First-principles data

CoSn in No. 12 by DFT-HSE06 => density of states within about 0.2 eV of the Fermi level 0.373 states/eV per atom
CuAgC8N6 in No. 8 by r2SCAN+D3(BJ) => volume 14.1 Å³/atom
Ta4CrW3N4 in I4mm, -1.5% biaxial strain in the (001) plane by DFT (LDA) => density of states within about 0.4 eV of the Fermi level 0.290 states/eV per atom
SrMnTeO6 in P312 by DFT-PBEsol => hole mass (harmonic mean over directions) 3.685 m_e, shear modulus (Hill average) 50.52 GPa, Young's modulus (Hill average) 130.8 GPa, elastic constant C11 231.8 GPa, elastic constant C12 104.4 GPa, elastic constant C13 58.15 GPa
CaMn2P2 in No. 139, -0.5% equibiaxial strain in (001) by DFT (LDA) => net magnetic moment 0.38 μB/atom
BiInSb2Te6 in C2, C2 order with 58% unlike pairs by TM (remark: doubtful: it includes the strain energy of another functional's geometry) => formation energy -0.08 eV/atom
ordered Ba0.25Sr0.25Ca0.5ZnSn in No. 12 by DFT (LDA) (remark: doubtful: it relaxed to a cell whose proportions differ from the given one's by over 8%) => density of states within about 0.4 eV of the Fermi level 0.246 states/eV per atom
Ta8Ru in No. 139, -3% equibiaxial strain in (100) by PET-OMAD-S (machine-learned potential) => energy relative to the unstrained cell 25.73 meV/atom, mean in-plane stress, positive in tension -8.686 GPa
BaSbO3 in No. 221, P = 2 GPa by SCAN => density of states within about 0.2 eV of the Fermi level 0.135 states/eV per atom
Ti4IrRh3As4 in No. 215, constrained to the Hf4IrRh3As4 lattice by DFT-r2SCAN => mean distance to the nearest neighbour 2.618 Å, mean distance from the Ti site to its 4 nearest neighbours 2.620 Å
CdAlAsTe in No. 160 by DFT-r2SCAN => formation energy -0.47 eV/atom
CdSnAsSb in No. 9, +2% axial strain in the [001] direction by DFT-r2SCAN => lattice constant a 8.990 Å, lattice constant b 8.936 Å, lattice constant c 7.793 Å, density 5.581 g/cm³, mean distance to the nearest neighbour 2.701 Å, shortest distance from As to its first shell of neighbours 2.655 Å